With r2SCAN+U, we obtain for Ag2MnFe2(PO4)3 (C2/c) a splitting between the top valence band and the next same-spin band of 0.00 eV. Calculations on Rb2MnBr2Cl2 (Immm) with r2SCAN+U+rVV10 yield a splitting between the top valence band and the next same-spin band of 0.05 eV. With r2SCAN+rVV10, we obtain for RbCmSe2 (R-3m) a splitting between the top valence band and the next same-spin band of 0.00 eV. Calculations on Ca2FeO3Cl (P4/nmm) with r2SCAN+U yield a splitting between the top valence band and the next same-spin band of 0.00 eV.